Computed values

Tl2PdF3Br in Amm2 by AM05 → electron effective mass m* 0.93 mₑ
C5N4 in R3c, No. 161, under 1 GPa by PBEsol+D3(BJ) → electron effective mass m* 1.84 mₑ
cubic perovskite silver tantalate by HSE06 (remark: doubtful) → electron effective mass m* 0.42 mₑ
Cu2Al2Se2TeS in P1, No. 1 by PBEsol → electron effective mass m* 0.15 mₑ